Calculated properties

Task: estimate the r2SCAN+U+rVV10 result for Ni2V4MoO15 (nickel vanadium molybdenum oxide) (No. 2).
Answer: atomic volume 11.2 Å3/atom

Task: estimate the r2SCAN+rVV10 result for RbNaBa5Sc4Sn4 (No. 107).
Answer: equilibrium crystal shape (ECS) elongation 1, Wulff shape flatness 2.99, Wulff area ratio A_{hkl}/A_total for the dominant form 59 %, weighted surface energy of the Wulff shape 0.37 J/m², E_form (5 nm NP) -0.404 eV atom⁻¹ and sphericity of the equilibrium crystal shape 0.75